With DFT (r2SCAN), we obtain for Y2MgCo2 (C2/c) an elastic tensor component C46 of 0.7 GPa.
With DFT (r2SCAN), we obtain for Y₄ZnInAl₂ (R3̄m, rhombohedral) an Y-4d N(E_F) per eV per Y atom of 0.58, a Zn-3d N(E_F) per eV per Zn atom of 0.008, an In-5s N(E_F) per eV per In atom of 0.029, an In-5p N(E_F) per eV per In atom of 0.23 and an Al-3p N(E_F) per eV per Al atom of 0.11.